Simulation summary

| formula | symmetry | case | theory | remark | electron effective mass m* [m_0] | expt. |
|---|---|---|---|---|---|---|
| InSc₃Al₂N₆ | Cm, monoclinic | - | LDA | - | 0.69 | - |
| cubic BaTiO₃ | Pm3̄m, cubic | +2% uniaxial strain along [111], other dimensions held | PBEsol | - | 0.58 | unstrained BaTiO3 (P4mm): electron mass 6.5 m_e |
| HfGeO₄ | P4̄2₁m, tetragonal | - | r2SCAN | - | 0.49 | - |
| InTaN₂F₂ | P4̄m2, tetragonal | - | rev-vdW-DF2 | - | 0.29 | - |
| CaGeF₄ | P4/nmm, tetragonal | - | LDA | - | 0.78 | - |
| GaAlSb2 | Pm | -0.8% uniaxial strain along [010] | PBEsol | - | 0.04 | - |
| ThCdSe3 | Cmcm | - | r2SCAN | - | 0.30 | - |
| Pb2SSe | P4/nmm | +1.5% biaxial strain in the (001) plane | PBEsol | doubtful: the gap is so narrow that the bands may be inverted | 0.12 | - |
| 33R-SiC | - | +1.6% uniaxial strain along [0001] | AM05 | - | 0.49 | unstrained SiC (phase not stated): electron mass 0.6 m_e (mean value) |
| thortveitite-type Lu₂Si₂O₇ | - | -1% biaxial strain in the (010) plane | PBEsol | - | 0.46 | - |
| Pb3HfTi2S9 | Cmmm | - | r2SCAN | doubtful: the gap is so narrow that the bands may be inverted | 0.34 | - |
| ordered In₀.₂₅Ga₀.₃₇₅Al₀.₃₇₅N | Pm, monoclinic | +3.38% shear strain between [001] and [010] | PBE | doubtful: the differences between the cells may be largely numerical noise or rounding | 0.18 | - |
| ordered InSe₀.₅S₀.₅ | - | freestanding sheet | WC | - | 0.21 | - |
| KScHf₂O₆ | Amm2, orthorhombic | - | LAK | doubtful | 2.67 | - |
| ordered SrHf₀.₅Ti₀.₅O₃ | Amm2, orthorhombic | -3% uniaxial strain along [010], other dimensions held | PBE | doubtful: the k-points may have missed a band edge, or a crossing of bands | 2.42 | - |
| Ta₂NbVO₁₀ | Pm, monoclinic | +2% biaxial strain in the (100) plane, other dimensions held | r2SCAN | doubtful | 3.10 | - |
| Ba₂AlTaO₆ | P4/mmm, tetragonal | - | PBEsol | doubtful | 0.41 | - |
| LiBiTiSnO6 | R3 | - | revTPSS | - | 2.89 | - |
| YTaO₄ | P2₁, monoclinic | +2.4% biaxial strain in the (001) plane, other dimensions held | PBEsol | - | 1.41 | - |
| ilmenite CdSnO₃ | R3̄, rhombohedral | +3% uniaxial strain along [0001] | GLLB-SC | - | 0.25 | - |
| BaSr₂MgSn₂O₈ | P3̄m1, trigonal | - | PW91 | - | 0.36 | - |
| ScZnInO₄ | R3m, rhombohedral | - | LDA | - | 0.26 | - |
| In₃AlGa₂Se₆ | - | freestanding sheet, +2.4% biaxial strain in its plane | rVV10 | - | 0.17 | - |
| ordered ZnIn₀.₅Ga₀.₅AlO₄ | Pm, monoclinic | - | PBEsol+D3 | - | 0.24 | - |